DFT results

We ran r2SCAN on an O atom (bonded to 3 In; 3.17 Å from the defect) at an O vacancy holding one H (charge +1; as H on metal; the missing O was bonded to 2 In and 1 Ga; nearest metals Ga at 1.8 Å, In at 2.2 Å, In at 3.0 Å, Ga at 3.7 Å and Ga at 3.7 Å) in amorphous InGaZnO4 (remark: not checked against measurements; a learned potential made the glass; without the cell's charged background, about 0.2 eV higher per unit of positive charge; with the core hole its sign may differ) and found that its O 1s XPS binding energy shift (initial-state approximation) referenced to the mean of all O sites in the defect-free film is -0.52 eV and its O 1s binding energy shift in the initial-state approximation, relative to the same atom without the defect is 0.01 eV. When an O atom (bonded to 2 In and 2 Zn; 3.33 Å from the defect) at an O vacancy (charge 0; the missing O was bonded to 2 In and 1 Zn; nearest metals In at 1.7 Å, Zn at 1.7 Å, In at 1.8 Å, Zn at 3.4 Å and Zn at 3.5 Å) in amorphous In-Zn oxide (In:Zn = 1:1) is calculated with r2SCAN (remark: not checked against measurements; a learned potential made the glass; with the core hole its sign may differ), the O 1s XPS binding energy shift (initial-state approximation) referenced to the mean of all O sites in the defect-free film is 0.14 eV and the O 1s binding energy shift in the initial-state approximation, relative to the same atom without the defect is 0.07 eV. When an O atom (bonded to 2 In and 2 Ga; 3.57 Å from the defect) at an O vacancy holding two H (charge +2; as one H on metal and a hydroxyl; the missing O was bonded to 4 In; nearest metals In at 2.1 Å, In at 2.3 Å, In at 2.6 Å, In at 2.6 Å and In at 3.3 Å) in amorphous In-Ga-Zn oxide (In:Ga:Zn = 4:2:3) is calculated with r2SCAN (remark: not checked against measurements; a learned potential made the glass; without the cell's charged background, about 0.2 eV higher per unit of positive charge; with the core hole its sign may differ), the O 1s XPS binding energy shift (initial-state approximation) referenced to the mean of all O sites in the defect-free film is -0.09 eV and the O 1s binding energy shift in the initial-state approximation, relative to the same atom without the defect is 0.06 eV. When an O atom (bonded to 4 In; 3.58 Å from the defect) at interstitial H (charge -1; as H on metal; nearest metals In at 1.9 Å, In at 2.0 Å, In at 2.9 Å, In at 3.1 Å and In at 3.1 Å) in amorphous In2O3 is calculated with r2SCAN (remark: not checked against measurements; a learned potential made the glass; usually not the lowest form at this charge; without the cell's charged background, about 0.2 eV higher per unit of positive charge; with the core hole its sign may differ), the O 1s XPS binding energy shift (initial-state approximation) referenced to the mean of all O sites in the defect-free film is 0.16 eV and the O 1s binding energy shift in the initial-state approximation, relative to the same atom without the defect is -0.29 eV. When an O atom (bonded to 4 In; 3.11 Å from the defect) at interstitial H (charge +1; as a hydroxyl; nearest metals Zn at 2.2 Å, Ga at 2.5 Å, In at 2.6 Å, In at 2.9 Å and In at 2.9 Å) in amorphous In-Ga-Zn oxide (In:Ga:Zn = 3:1:2) is calculated with r2SCAN (remark: not checked against measurements; a learned potential made the glass; without the cell's charged background, about 0.2 eV higher per unit of positive charge; with the core hole its sign may differ), the O 1s XPS binding energy shift (initial-state approximation) referenced to the mean of all O sites in the defect-free film is 0.07 eV and the O 1s binding energy shift in the initial-state approximation, relative to the same atom without the defect is 0.16 eV. We ran r2SCAN on an O atom (neighbours In at 2.05 Å (which has 5 O), In at 2.09 Å (6 O), In at 2.29 Å (4 O); 2.26 Å from the defect) at an O vacancy holding one H (charge -1; as H on metal; the missing O was bonded to 3 In and 1 Zn; nearest metals Ga at 1.6 Å, In at 1.7 Å, In at 2.4 Å, Zn at 3.0 Å and In at 3.6 Å) in amorphous phase of In-Ga-Zn-O with 2:1:1 cation stoichiometry (remark: not checked against measurements; a learned potential made the glass; metals trap two of the electrons, and in HSE06 such forms are almost never as stable as charge +1; without the cell's charged background, about 0.2 eV higher per unit of positive charge; with the core hole its sign may differ) and found that its O 1s XPS binding energy shift (initial-state approximation) referenced to the mean of all O sites in the defect-free film is -0.61 eV and its O 1s binding energy shift in the initial-state approximation, relative to the same atom without the defect is -0.83 eV. We ran r2SCAN on an O atom (bonded to 4 Ga; 3.46 Å from the defect) at interstitial H (charge -1; as H on metal; nearest metals Ga at 1.6 Å, Ga at 2.5 Å, Ga at 2.6 Å, Ga at 2.8 Å and Ga at 3.7 Å) in amorphous Ga2O3 (remark: not checked against measurements; a learned potential made the glass; usually not the lowest form at this charge; includes a lasting rearrangement of the glass; without the cell's charged background, about 0.2 eV higher per unit of positive charge; with the core hole its sign may differ) and found that its O 1s XPS binding energy shift (initial-state approximation) referenced to the mean of all O sites in the defect-free film is -0.40 eV and its O 1s binding energy shift in the initial-state approximation, relative to the same atom without the defect is -0.29 eV. When an O atom (bonded to 2 In and 2 Zn; 3.51 Å from the defect) at an O vacancy (charge 0; the missing O was bonded to 3 In and 1 Zn; nearest metals In at 1.7 Å, In at 1.9 Å, Zn at 2.2 Å, In at 2.7 Å and In at 3.5 Å) in amorphous In-Ga-Zn oxide (In:Ga:Zn = 5:1:3) is calculated with r2SCAN (remark: not checked against measurements; a learned potential made the glass; with the core hole its sign may differ), the O 1s XPS binding energy shift (initial-state approximation) referenced to the mean of all O sites in the defect-free film is 0.43 eV and the O 1s binding energy shift in the initial-state approximation, relative to the same atom without the defect is 0.18 eV. When an O atom (bonded to 2 In and 1 Zn; 2.96 Å from the defect) at an O vacancy holding one H (charge -1; as H on metal; the missing O was bonded to 3 In and 1 Ga; nearest metals Ga at 1.6 Å, In at 2.2 Å, In at 2.4 Å, In at 2.5 Å and Ga at 3.4 Å) in amorphous In-Ga-Zn oxide (In:Ga:Zn = 2:1:2) is calculated with r2SCAN (remark: not checked against measurements; a learned potential made the glass; it may ionize in a larger cell; metals trap two of the electrons, and in HSE06 such forms are almost never as stable as charge +1; includes a lasting rearrangement of the glass; without the cell's charged background, about 0.2 eV higher per unit of positive charge; with the core hole its sign may differ), the O 1s XPS binding energy shift (initial-state approximation) referenced to the mean of all O sites in the defect-free film is -0.49 eV and the O 1s binding energy shift in the initial-state approximation, relative to the same atom without the defect is 0.14 eV. When an O atom (bonded to 3 In and 1 Zn; 3.24 Å from the defect) at an O vacancy holding one H (charge -1; as H on metal; the missing O was bonded to 4 In; nearest metals In at 2.2 Å, In at 2.4 Å, In at 2.5 Å, In at 2.6 Å and In at 2.6 Å) in amorphous phase of In-Ga-Zn-O with 10:1:1 cation stoichiometry is calculated with r2SCAN (remark: not checked against measurements; a learned potential made the glass; it may ionize in a larger cell; metals trap two of the electrons, and in HSE06 such forms are almost never as stable as charge +1; without the cell's charged background, about 0.2 eV higher per unit of positive charge; with the core hole its sign may differ), the O 1s XPS binding energy shift (initial-state approximation) referenced to the mean of all O sites in the defect-free film is 0.63 eV and the O 1s binding energy shift in the initial-state approximation, relative to the same atom without the defect is 0.10 eV. We ran r2SCAN on an O atom (neighbours Zn at 1.95 Å (which has 4 O), In at 2.08 Å (4 O), In at 2.20 Å (6 O), Zn at 2.22 Å (5 O); 2.69 Å from the defect) at an O vacancy holding one H (charge +1; as H on metal; the missing O was bonded to 1 In and 3 Zn; nearest metals In at 2.0 Å, Zn at 2.1 Å, Zn at 2.2 Å, Zn at 2.7 Å and Zn at 3.2 Å) in amorphous phase of In-Ga-Zn-O with 3:1:1 cation stoichiometry (remark: not checked against measurements; a learned potential made the glass; without the cell's charged background, about 0.2 eV higher per unit of positive charge; with the core hole its sign may differ) and found that its O 1s XPS binding energy shift (initial-state approximation) referenced to the mean of all O sites in the defect-free film is 0.23 eV and its O 1s binding energy shift in the initial-state approximation, relative to the same atom without the defect is 0.42 eV. When an O atom (bonded to 1 Ga and 2 Zn; 2.78 Å from the defect) at an O vacancy holding two H (charge +2; as one H on metal and a hydroxyl; the missing O was bonded to 2 In and 2 Zn; nearest metals Zn at 1.8 Å, In at 2.1 Å, In at 2.4 Å, Zn at 3.0 Å and Ga at 3.4 Å) in amorphous phase of In-Ga-Zn-O with 1:1:2 cation stoichiometry is calculated with r2SCAN (remark: not checked against measurements; a learned potential made the glass; without the cell's charged background, about 0.2 eV higher per unit of positive charge; with the core hole its sign may differ), the O 1s XPS binding energy shift (initial-state approximation) referenced to the mean of all O sites in the defect-free film is -0.32 eV and the O 1s binding energy shift in the initial-state approximation, relative to the same atom without the defect is 0.26 eV.